Simulation summary

Q: What does DFT (LDA) give for AlGa2PO7 [Cm, No. 8]?
A: The formation energy is -2.53 eV/atom.

Task: estimate the DFT-PBEsol result for strontium orthotitanate [Pbam, No. 55].
Answer: mean electron effective mass 1.57 m_e

Q: What does rVV10 give for SnMoTe4 (tin molybdenum telluride) [Pmmn, No. 59]?
A: The bulk modulus is 35 GPa.

Task: estimate the PET-OMat-S (machine-learned potential) result for V4ZnAlC2 (vanadium zinc aluminum carbide) [P-6m2, No. 187].
Answer: shear modulus (Hill average) 106.5 GPa, Young's modulus (Hill average) 259.8 GPa, elastic constant C11 298.3 GPa, elastic constant C12 84.60 GPa, elastic constant C13 90.03 GPa and elastic constant C33 267.0 GPa

Task: estimate the HISS result for In2PbGeI4Br2 [Cm, No. 8].
Answer: hole mass (harmonic mean over directions) 0.649 m_e and highest zone-centre vibration of the computed cell 161.3 cm⁻¹

Q: What does PET-OMat-S (machine-learned potential) give for BeO [Pm-3n] (at 15 GPa)?
A: The lowest optical phonon at the zone centre (negative if imaginary) is 317.6 cm⁻¹, the mean lattice thermal conductivity at 300 K is 71.98 W/(m K) and the mean lattice thermal conductivity at 300 K with a single isotope of each element is 72.20 W/(m K).
Measurements on BeO (P63mc) at ambient pressure find a thermal conductivity of 2.5 W/(cm K) (approximate).

Q: What does rVV10 give for Mo2S2SeTe [P3m1, No. 156]?
A: The volume is 20.9 Å³/atom.

Task: estimate the WC result for Hf3Se [Cmcm] (on the lattice of Ti3Se).
Answer: density of states within about 0.2 eV of the Fermi level 0.436 states/eV per atom

Task: estimate the DFT-r2SCAN result for YAu2Si2 [I4/mmm] (on the lattice of YCu2Si2) (remark: without LO-TO splitting).
Answer: highest zone-center phonon frequency 643 cm-1

Q: What does M08-HX give for KLi2As (potassium lithium arsenide) [R3m, No. 160]?
A: The calculated smallest direct gap is 2.253 eV.

Task: estimate the DFT-PBEsol result for Ga2Al2As3Sb [C2, No. 5] (biaxially strained by -1% in the (001) plane).
Answer: volume 23.9 Å³/atom

Task: estimate the DFT-PBEsol result for the Mo-Ni-Rh compound Mo2NiRh [Cmmm, No. 65] (remark: without LO-TO splitting).
Answer: highest zone-center phonon frequency 243 cm-1

Task: estimate the DFT (LDA) result for SnSi3O8 [P3] (remark: doubtful: it includes the strain energy of another functional's geometry).
Answer: formation energy -2.63 eV/atom

Task: estimate the DFT-r2SCAN result for CrFeCoGaC [Pmmm].
Answer: net magnetic moment 0.92 μB/atom

Task: estimate the DFT-PBEsol result for the Pd-Ga-Sn compound PdGaSn [F-43m, No. 216] (same cell size and shape as PdAlSn).
Answer: density of states within about 0.2 eV of the Fermi level 0.334 states/eV per atom and mean Fermi velocity 10.52 10⁵ m/s

Task: estimate the SevenNet-l3i5 (machine-learned potential) result for α-VIr [Cmmm] (-0.5% uniaxial strain along [100]) (remark: doubtful: it relaxed to a cell whose proportions differ from the given one's by over 8%).
Answer: lowest optical phonon at the zone centre (negative if imaginary) 33.67 cm⁻¹

Q: What does optB88-vdW give for ordered Hf1.25Zr0.75S [Cm, No. 8]?
A: The density of states within about 0.4 eV of the Fermi level is 0.376 states/eV per atom.

Task: estimate the DFT-HSE06 result for the Zn-Cu compound Zn5Cu4 [I4/mmm, No. 139] (16 GPa) (remark: without LO-TO splitting).
Answer: highest zone-center phonon frequency 237 cm-1

Task: estimate the DFT-PBEsol result for D022 MoNi3.
Answer: elastic constant C13 204.8 GPa, elastic constant C33 363.4 GPa, elastic constant C44 152.4 GPa, Drude plasma energy (mean over directions) 4.500 eV, Drude plasma energy (in the basal plane) 5.214 eV and Drude plasma energy (along c) 2.522 eV

Task: estimate the DFT-PBEsol result for K3InCl6 (potassium indium chloride) [R-3, No. 148].
Answer: static dielectric constant 6.1

Task: estimate the HSE06+D3 result for HfMoWO8 (hafnium molybdenum tungsten oxide) [P3m1, No. 156].
Answer: highest zone-centre vibration of the computed cell 1074 cm⁻¹

Task: estimate the MS-B86bl result for the In-Sn-Bi compound In2SnBi2 [C2/m, No. 12].
Answer: formation energy 0.04 eV/atom

Task: estimate the MACE-MPA-0 (machine-learned potential) result for the Sr-La-Fe compound SrLaFe [Cmcm, No. 63] (remark: without LO-TO splitting).
Answer: highest zone-center phonon frequency 136 cm-1

Q: What does PET-OMat-S (machine-learned potential) give for ScInAl2N4 (scandium indium aluminum nitride) [P-4m2, No. 115]?
A: The volume is 12.8 Å³/atom.